Compound & System & Functional & Remark & Result \\
\hline
amorphous In-Ga oxide (In:Ga = 2:1) & In atom (bonded to 6 O at 2.11 to 2.36 Å), defect-free, quenched sample 4 & r2SCAN meta-GGA & such values missed their lab check, which had only other elements; a learned potential made the glass & C_Q (e²qQ/h) of ¹¹⁵In -104 MHz; η$_Q$ 0.20 \\
amorphous InZnO_x (In/Zn = 5/1) & In atom (bonded to 4 O; 3.56 Å from the defect) at an O vacancy holding two H (charge +2; as one H on metal and a hydroxyl; the missing O was bonded to 2 In and 1 Zn; nearest metals Zn at 1.8 Å, In at 2.2 Å, In at 2.5 Å, In at 3.4 Å and In at 3.4 Å) & HSE06 on r2SCAN geometries & such values missed their lab check, which had only other elements; a learned potential made the glass & C_Q (e²qQ/h) of ¹¹⁵In -433 MHz \\
amorphous InZnO_x (In/Zn = 2/1) & In atom (bonded to 5 O; 3.82 Å from the defect) at interstitial H (charge +1; as a hydroxyl; nearest metals Zn at 2.4 Å, In at 2.5 Å, Zn at 2.5 Å, In at 2.9 Å and Zn at 3.1 Å) & LAK on r2SCAN geometries & such values missed their lab check, which had only other elements; a learned potential made the glass & C_Q (e²qQ/h) of ¹¹⁵In 326 MHz \\
amorphous In-Ga oxide (In:Ga = 3:1) & In atom (bonded to 7 O at 2.12 to 2.37 Å), defect-free, quenched sample 5 & HSE06 on r2SCAN geometries & such values missed their lab check, which had only other elements; a learned potential made the glass & C_Q (e²qQ/h) of ¹¹⁵In 197 MHz \\